DFT results

CH3CHOH adsorbed on Ru(0001) precovered with 0.6 cymene per nm², 1.59 nm² cell, cymene: p-cymene by optB88-vdW//rev-vdW-DF2 (remark: the same calculation in rev-vdW-DF2 missed its lab check on clean surfaces; the clean surface's cell may differ in width) => change in adsorption energy from the clean surface (positive if weaker) 0.03 eV